Calculated properties

[rev-vdW-DF2] Nb5W3 (P4/mmm), (110) surface, 6.8 Å film: density of states within about 0.2 eV of the Fermi level = 1.067 states/eV per atom
[r2SCAN] Mg2PtSn (0001) (P6_3/mmc), 16.9 Å thick film (remark: doubtful): density of states within about 0.2 eV of the Fermi level = 0.284 states/eV per atom
[LDA] Hf3AuCu2Zn3 (10-10) (P-62m), 12.0 Å thick film: density of states within about 0.2 eV of the Fermi level = 0.927 states/eV per atom
[PBEsol] TaNbCo (110) (Fmmm), 4.3 Å thick film: density of states within about 0.2 eV of the Fermi level = 1.255 states/eV per atom
[PBEsol] K2IrCl2Br4 (C2/m), (001) surface, 17.5 Å film: density of states within about 0.2 eV of the Fermi level = 0.730 states/eV per atom, spin polarisation near the Fermi level = -53.73 %, largest spin moment on one atom = 0.515 μB
[SG4] La3RhNi2Sn3, (10-10) film, about 13 Å thick (on the ordered crystal's own axes): density of states within about 0.2 eV of the Fermi level = 0.582 states/eV per atom
[PBEsol] PtAuGa2, (110) thin film, ~9 Å thick, indexed on the ordered crystal's axes, outermost Ga replaced by In (remark: doubtful): density of states within about 0.2 eV of the Fermi level = 0.491 states/eV per atom
[r2SCAN] IrNiO4 (110) (I4_1md), 6.6 Å thick film: density of states within about 0.2 eV of the Fermi level = 0.419 states/eV per atom, spin polarisation near the Fermi level = 5.01 %, largest spin moment on one atom = 1.541 μB
[HSE06] Hf2NiCu3Ga2 (P3m1): density of states within about 0.2 eV of the Fermi level = 0.299 states/eV per atom
[PBEsol+SOC] Y2CuTe, (010) thin film, ~11 Å thick, indexed on the ordered crystal's axes, outermost Te replaced by S: density of states within about 0.2 eV of the Fermi level = 0.748 states/eV per atom
[PBEsol] Pt2Pd2Sn (001) (C2/m), 13.3 Å thick film: density of states within about 0.2 eV of the Fermi level = 0.756 states/eV per atom
[HSE06+D3(BJ)] AuF2 (Cmce), free-standing 2D crystal, thickness 1 layer: density of states within about 0.2 eV of the Fermi level = 0.434 states/eV per atom
[PBEsol] MgY6Ru5 (001) (Immm), 21.6 Å thick film: density of states within about 0.2 eV of the Fermi level = 0.734 states/eV per atom
[EV93] W2CoPt (I4/mmm): density of states within about 0.2 eV of the Fermi level = 0.754 states/eV per atom, mean Fermi velocity = 4.439 10⁵ m/s
[optB88-vdW] TaMn (110) (Pm-3m), 12.8 Å thick film: density of states within about 0.2 eV of the Fermi level = 0.828 states/eV per atom
[LDA] Mo2ReSe6 (Cm), free-standing 2D crystal, thickness 1 layer: density of states within about 0.2 eV of the Fermi level = 0.505 states/eV per atom